Calculated properties

Compound  Symmetry  Case  Functional  Result
ScGe2SbS5  -  2D sheet, uniaxial strain of +2% parallel to the shortest primitive vector, no Poisson relaxation  DFT-PBE  mean nearest-neighbour distance 2.575 Å; vertical distance between the top and bottom atoms 12.39 Å; shortest Ge–neighbor distance in the first coordination shell 2.568 Å; maximum first-shell bond length around germanium 2.921 Å
ordered In0.5Ga0.5N  Pmn2_1, #31  (001) in-plane biaxial strain of +2%  GLLB-SC  average electron effective mass 0.08 m_e